Hf2Co4Ga3 (C2/m), (010) surface, 8.6 Å film by DFT-PBEsol => net magnetic moment 0.00 μB/atom
ordered Ge0.6Si0.4(001) slab (I41/amd, No. 141), 7.0 Å film, hydrogen-capped by DFT-PBEsol => computed smallest direct gap 1.657 eV
ordered RbCl0.8I0.2(100) slab (C2/m, No. 12), 20.5 Å film by vdW-DF2 => ionization energy 4.69 eV
HgZn3SSe3 (Cm), (010) surface, 8.0 Å film by DFT-HSE06 => ionization energy 6.29 eV